| Formula | Symmetry | System | Method | Remark | Substitutional energy [eV] |
|---|---|---|---|---|---|
| In2GaAlAs4 | Pmm2, #25 | substitutional tin impurity at the gallium site, 1 in 4 | LDA | doubtful | 1.13 |